Compound  Symmetry  Functional  Remark  Result
Mg5S2SeTe2  Cm  r²SCAN  doubtful  reciprocal of the direction-averaged inverse hole effective mass 0.688 mₑ
tetragonal TaAsO5  P4/nmm, tetragonal  GGA-PBEsol  -  elastic stiffness c44 52.39 GPa; maximum phonon frequency at Γ (simulation cell) 984.6 cm⁻¹; Poisson's ratio (Voigt–Reuss–Hill average) 0.296; aggregate compressional wave velocity VP 6.003 km s⁻¹; vt (polycrystal) 3.232 km s⁻¹; Debye temperature ΘD from the average sound velocity 459.6 K
rhombohedral niobium gallium carbide  R3m, rhombohedral  rev-vdW-DF2  -  near-Fermi-level density of states (DOS, window half-width ≈ 0.2 eV) 0.397 states/eV per atom; average band velocity magnitude at EF 4.711 10⁵ m/s
cubic W2VMo  Fm-3m, cubic  RPA@r²SCAN  -  ΔHf -0.07 eV per atom